Computed values

InGaZnO4 in the amorphous state, O atom (bonded to 2 Ga and 1 Zn; 2.67 Å from the defect) at an O vacancy (charge +2; the missing O was bonded to 1 Ga and 2 Zn; nearest metals Zn at 2.3 Å, Zn at 3.0 Å, Ga at 3.4 Å, Zn at 3.5 Å and Ga at 3.6 Å) | HSE06 on r2SCAN geometries (remark: such values missed their lab check; a learned potential made the glass; includes a lasting rearrangement of the glass) | ¹⁷O QCC (C_Q) 5.16 MHz